{"compound": "interstitial C at the asymmetric 61.9° grain boundary (1 -5 5)/(-7 -1 1) (Σ17) in fluorite CoSi2", "system": "site ranked 1 of 107 from the most stable by a learned potential, 0.99 solute atoms per nm²", "method": "DFT-r2SCAN", "remark": "may depend on the cell's size", "shortest C-Si contact [Å]": 1.88, "volume of the C solute's Voronoi cell [Å^3]": 9.1}
{"compound": "gaseous WPhF5", "system": "name: pentafluoro(phenyl)tungsten", "method": "ωB97X-D3(BJ)", "W–C distance (center to ligand) [Å]": 2.103, "distance from the W centre to the nearest ligand F atom [Å]": 1.842, "longest W(center)–F(ligand) distance [Å]": 1.872, "θ_min(C–W–F) [deg]": 82, "maximum C-W-F angle [deg]": 159, "smallest F–W–F valence angle [deg]": 83}
{"compound": "tungsten oxide tetrafluoride", "space_group": "I4", "method": "optB88-vdW//rev-vdW-DF2", "remark": "not checked against measurements; has imaginary modes", "formation free energy at 200 °C, harmonic approximation, from elemental solid W plus O2 and F2 gases at 1 and 1 bar respectively [eV/atom]": -2.439, "formation free energy at 300 °C, harmonic approximation, from elemental solid W plus O2 and F2 gases at 1 and 1 bar respectively [eV/atom]": -2.374, "formation free energy at 400 °C, harmonic approximation, from elemental solid W plus O2 and F2 gases at 1 and 1 bar respectively [eV/atom]": -2.311}
{"compound": "Ni(CO)2 adsorbed on Ni/Si-terminated NiSi(010) (axes b < a < c)", "method": "rev-vdW-DF2", "remark": "this method missed its lab check", "formation energy taking Ni(s), CH4(g), H2O(g) and H2(g) as the reference states [eV]": 2.40}